N on O's site in a stack of amorphous HfO2 between Pt(111) electrodes (0.9 Å from the electrode's outer plane at interface 1, at a site bonded to 2 Hf + 1 Pt, 9.9×10¹³ per cm²) was studied in r²SCAN (remark: one site in one model; the defect moves or rebonds away from this site), where its number of Bader electrons that the electrode gains from the defect equals -0.08, its length of the N atom's shortest bond, to Pt equals 1.96 Å and its Bader charge of the N atom equals -0.93 e.
interstitial O in a stack of amorphous SiO2 between Mo(110) electrodes with 1.8 more O per nm² (1.2 Å from the electrode's outer plane at interface 1, 8.9×10¹³ per cm²) was studied in HSE06 (remark: one site in one model), where its number of Bader electrons that the electrode gains from the defect equals -1.06 and its Bader charge of the O atom equals -1.13 e.
F on O's site in a stack of amorphous Al₂O₃ between Ru(0001) electrodes (in a-Al₂O₃, 8.2 Å from the outermost atomic plane of the electrode at interface 1, coordinated by 3 Al, 10.5×10¹³ cm⁻²) was studied in r²SCAN (remark: one site in one model; includes another atom's leaving its site), where its number of Bader electrons that the electrode gains from the defect equals 0.67, its Bader charge of the F atom equals -0.93 e and its length of the F atom's shortest bond, to Al equals 1.84 Å.
Within r²SCAN, TiN(001)/a-HfO₂/TiN(001) stack with an interstitial N (2.2 Å from the outermost atomic plane of the electrode at interface 1, 8.6×10¹³ cm⁻²) (remark: one site in one model; the defect moves or rebonds away from this site) is found to have a number of Bader electrons that the electrode gains from the defect of -1.29, a length of the N atom's shortest bond, to Hf of 2.09 Å and a Bader charge of the N atom of -1.74 e.
Within HSE06, interstitial H in a W(001)/orthorhombic Hf₀.₅Zr₀.₅O₂/W(001) stack (1.4 Å from the outermost atomic plane of the electrode at interface 1, 7.5×10¹³ cm⁻²) (remark: one site in one model) is found to have a number of Bader electrons that the electrode gains from the defect of -0.41 and a Bader charge of the H atom of -0.60 e.
substitutional silicon on the hafnium site in a monoclinic HfO₂(010) capacitor with two W(110) electrodes and 5.6 extra oxygen atoms per square nanometer (2.0 Å from the electrode surface plane at interface 1, coordinated by 6 O, 9.4×10¹³ cm⁻²) was studied in r²SCAN (remark: one site in one model; includes another atom's leaving its site), where its number of Bader electrons that the electrode gains from the defect equals -0.46, its length of the Si atom's shortest bond, to O equals 1.64 Å and its Bader charge of the Si atom equals 2.31 e.
oxygen vacancy in Pt(111)/a-ZrO₂/Pt(111) stack (2.1 Å from the outermost electrode layer at interface 1, site with 1 Pt + 3 Zr nearest neighbours, areal density 9.9×10¹³ cm⁻²) was studied in LAK (remark: one site in one model; run without spin), where its number of Bader electrons that the electrode gains from the defect equals 0.94.
Within GGA-PBEsol, hydrogen on oxygen's site in a stack of monoclinic ZrO₂(010) sandwiched between TiN(001) electrodes (1.8 Å from the outermost electrode layer at interface 1, site with 1 Ti + 2 Zr nearest neighbours, areal density 9.2×10¹³ cm⁻²) (remark: one site in one model) is found to have a number of Bader electrons that the electrode gains from the defect of 0.26 and a Bader charge of the H atom of -0.61 e.
interstitial N in a stack of orthorhombic Hf0.5Zr0.5O2 between TiN(111) electrodes (1.4 Å from the outermost atomic plane of the electrode at interface 1, 6.3×10¹³ cm⁻²) was studied in r²SCAN (remark: one site in one model), where its number of Bader electrons that the electrode gains from the defect equals -0.94, its length of the N atom's shortest bond, to Ti equals 2.13 Å and its Bader charge of the N atom equals -1.83 e.
Within r²SCAN, La on Al's site in a stack of amorphous Al₂O₃ between Mo(110) electrodes (in a-Al₂O₃, 8.5 Å from the outermost atomic plane of the electrode at interface 1, coordinated by 4 O, 8.9×10¹³ cm⁻²) (remark: one site in one model) is found to have a number of Bader electrons that the electrode gains from the defect of 0.16, a Bader charge of the La atom of 2.22 e and a length of the La atom's shortest bond, to O of 2.25 Å.
Mg on Hf's site in a stack of monoclinic HfO2(001) between Ti3AlC(001) electrodes (2.9 Å from the electrode's outer plane at interface 1, at a site bonded to 6 O, 7.5×10¹³ per cm²) was studied in GGA-PBEsol (remark: one site in one model), where its number of Bader electrons that the electrode gains from the defect equals -0.26 and its Bader charge of the Mg atom equals 1.74 e.
Within LAK, a V_O in an a-SiO₂ stack with Ru(0001) electrodes on both sides and 1.1 excess O/nm² (2.0 Å from the outermost electrode layer at interface 1, site with 1 Ru + 1 Si nearest neighbours, areal density 10.5×10¹³ cm⁻²) (remark: one site in one model) is found to have a number of Bader electrons that the electrode gains from the defect of 0.53.
Within LAK, an O vacancy in a stack of amorphous HfO2 between TaN(001) electrodes with 4.8 more O per nm² (9.6 Å from the electrode's outer plane at interface 2, in the amorphous HfO2, at a site bonded to 4 Hf, 8.0×10¹³ per cm²) (remark: one site in one model; unstable Bader basins) is found to have a number of Bader electrons that the electrode gains from the defect of 0.00.
Mo on Hf's site in a stack of monoclinic HfO2(010) between Mo(110) electrodes with 5.6 more O per nm² (N = 9.4×10¹³ cm⁻², m-HfO₂ site coordinated to 7 O, 3.2 Å from the electrode's outermost plane at interface 1) was studied in HSE06 (remark: one site in one model), where its number of Bader electrons that the electrode gains from the defect equals 0.00 and its Bader charge of the Mo atom equals 2.35 e.
Within LAK, a V_O in an a-Al₂O₃ stack with W(110) electrodes on both sides and 6.2 excess O/nm² (1.4 Å from the outermost electrode layer at interface 2, site with 1 Al + 3 W nearest neighbours, areal density 8.8×10¹³ cm⁻²) (remark: one site in one model; unstable Bader basins) is found to have a number of Bader electrons that the electrode gains from the defect of 1.17.
Al on Hf's site in a stack of amorphous HfO2 and amorphous SiO2 between TiN(001) electrodes with 1.7 more O per nm² (site 2.4 Å from the electrode's outer plane (interface 1, amorphous HfO₂), 1 N + 6 O neighbours, 8.6×10¹³ /cm²) was studied in HSE06 (remark: one site in one model), where its number of Bader electrons that the electrode gains from the defect equals -0.41 and its Bader charge of the Al atom equals 2.57 e.
an O vacancy in a stack of amorphous SiO2 between TiN(001) electrodes with 1.7 more O per nm² (2.0 Å from the electrode's outer plane at interface 1, at a site bonded to 2 Si + 1 Ti, 8.6×10¹³ per cm²) was studied in HSE06 (remark: one site in one model), where its number of Bader electrons that the electrode gains from the defect equals 0.05.
TaN(001)/a-Al₂O₃/TaN(001) stack with an interstitial O (1.8 Å from the outermost atomic plane of the electrode at interface 2, 8.0×10¹³ cm⁻²) was studied in HSE06 (remark: one site in one model), where its number of Bader electrons that the electrode gains from the defect equals -0.45 and its Bader charge of the O atom equals -1.62 e.